Calculated properties

- cubic BaZrO$_{3}$ (Pm-3m, no. 221): r²SCAN+D3 highest zone-centre mode frequency (LO/TO splitting included) 701 cm-1
- KPb$_{2}$Cl$_{5}$ (P2$_{1}$/c, no. 14): B3LYP highest zone-centre mode frequency (LO/TO splitting included) 222 cm-1
- Na2IrO3 (C2/m): HSE highest zone-centre mode frequency (LO/TO splitting included) 623 cm-1
- K2SO4 (Pnma): HSEsol highest zone-centre mode frequency (LO/TO splitting included) 1235 cm-1
- rutile MgF$_{2}$: r²SCAN+D3 highest zone-centre mode frequency (LO/TO splitting included) 632 cm-1
- rock-salt PbSe (Fm-3m): PBE0 highest zone-centre mode frequency (LO/TO splitting included) 151 cm-1, LO(Γ) frequency 151 cm-1 [measured: zone-centre LO phonon = 133 cm⁻¹ (NaCl type, 300 K)]
- ZrSiS (P4/nmm, no. 129): BLYP (remark: the same as without the splitting, since it is a metal in BLYP) highest zone-centre mode frequency (LO/TO splitting included) 317 cm-1
- rocksalt BaSe (Fm-3m, no. 225): r²SCANh highest zone-centre mode frequency (LO/TO splitting included) 173 cm-1, LO(Γ) frequency 173 cm-1 [measured: zone-centre LO phonon = 156 cm⁻¹]
- Cs$_{2}$SO$_{4}$ (Pnma, no. 62): revPBE+D3 highest zone-centre mode frequency (LO/TO splitting included) 1099 cm-1
- tetragonal Na3PS4 (P-421c): RPBE highest zone-centre mode frequency (LO/TO splitting included) 535 cm-1
- cubic SrTiO$_{3}$: r²SCAN highest zone-centre mode frequency (LO/TO splitting included) 772 cm-1
- osbornite (TiN): B3LYP (remark: the same as without the splitting, since it is a metal in B3LYP) highest zone-centre mode frequency (LO/TO splitting included) 509 cm-1